crystal & space group & case & functional & result \\
\hline
MgRh$_{2}$O$_{4}$ & No. 227 & temperature: 300 & Boltzmann equation in PET-MAD, on a structure that the potential relaxed and DFT didn't & relative coherence contribution to the lattice thermal conductivity at room temperature (BTE, machine-learned potential) 1.02 %; proportion of heat-carrying phonon scattering due to 4-phonon interactions at room temperature (Peierls-Boltzmann equation, machine-learning force field) 2.8 %; κ-weighted median phonon MFP (MLIP, BTE, 300 K) 179.1 nm; κ$_{L}$ along a at room temperature (MLIP, BTE) 52.47 W/(m·K); κ$_{ph}$,b (300 K, MLIP + BTE) 52.47 W/(m·K); κ$_{ph}$ ∥ c (300 K, BTE, ML potential) 52.47 W/(m·K) \\
Sc$_{7}$Ga$_{2}$Te$_{2}$ & No. 44 & - & PBEsol & volume 22.0 Å3/atom \\
SrO$_{2}$ & No. 139 & (001)-oriented surface & r²SCAN+rVV10 & specific surface energy 0.47 J/m² \\
Ru$_{3}$Rh$_{7}$ & No. 187 & - & r2SCAN & theoretical density 12.44 g cm⁻³; ΔE vs. competing phases 9 meV per atom; cohesive energy (E$_{coh}$) 5.69 eV/atom; Fermi-level density of states 1.13 per eV per atom \\